When BH3* → BH2* + H* on Mo(110) precovered with 4.5 N(CH3)2/nm² (1.12 nm² of surface per periodic cell) is calculated with rev-vdW-DF2 (remark: the layer rearranges into a higher form than its reference, and a lower one may exist), the d_TS(B-H), breaking bond is 1.59 angstrom, the imaginary frequency of the transition state (magnitude, rigid slab) is 504 cm-1, the q_Bader(ads) at the TS is -0.91 e and the ZPVE correction to the forward barrier height is -0.10 eV.